Simulation summary

Compound	Symmetry	System	Functional	Theoretical energy gap [eV]	expt.
SrCa2PbTe4	No. 10	-	r2SCAN50+SOC	4.12	-
W3Nb	Pm-3n	-	HSE12s	0.00	-
HfVF6	No. 225	on the lattice of HfNbF6	LDA+U	3.21	-
Mg3Zn2Se2Te3	No. 160	+3% biaxial strain in the (10-10) plane, other dimensions held	HSE06	1.63	-
silicon(IV) selenide (SiSe2)	No. 164	-	HISS+SOC	1.32	SiSe2 (phase not stated): band gap 2.4 eV
Pt5Zn	No. 65	-	HISS+SOC	0.00	-
PtPdCoNi	No. 74	-	HSE06	0.00	-
ZnAsS3	No. 12	+1% biaxial strain in the (001) plane	MN15-L	2.58	-